Computed values

polar orthorhombic (Pca21) Hf0.5Zr0.5O2 with Ca on 3.12% of the cation sites and Ta on 6.25% of the cation sites, stress-free, one quasi-random Zr15Hf14Ta2CaO64 cell, single domain, axis 1 the long one and 3 along the polarization as counted from fluorite by GGA-PBEsol (remark: not checked against measurements) -> elastic stiffness coefficient c11 (Voigt notation) 368 GPa, elastic stiffness coefficient c22 (Voigt notation) 378 GPa, elastic stiffness coefficient c33 (Voigt notation) 367 GPa, elastic stiffness coefficient c23 (Voigt notation) 126 GPa, elastic stiffness coefficient c13 (Voigt notation) 113 GPa, elastic stiffness coefficient c12 (Voigt notation) 146 GPa
Pca2₁ HfO<sub>2</sub> with Y on 6.25% and W on 3.12% of the cation sites, at zero stress, single quasirandom Hf<sub>29</sub>Y<sub>2</sub>WO<sub>64</sub> supercell without domain walls, tensor axes: 1 long axis, 3 along P (P = 0 in fluorite) by r²SCAN (remark: not checked against measurements) -> elastic stiffness coefficient c11 (Voigt notation) 356 GPa, elastic stiffness coefficient c22 (Voigt notation) 398 GPa, elastic stiffness coefficient c33 (Voigt notation) 394 GPa, elastic stiffness coefficient c23 (Voigt notation) 128 GPa, elastic stiffness coefficient c13 (Voigt notation) 104 GPa, elastic stiffness coefficient c12 (Voigt notation) 135 GPa